Simulation summary

* RuAl (#221), vacancy-mediated yttrium diffusion, occupying the Al lattice site, associated with a missing Al atom: optB86b-vdW on r²SCAN geometries (remark: not checked against measurements; a structure wasn't relaxed in its final electronic state; the vacancy wasn't relaxed in its final electronic state; in the lowest pair an atom of Ru has filled the Al vacancy and left its own site empty) vacancy–solute binding energy, positive for attraction 0.53 eV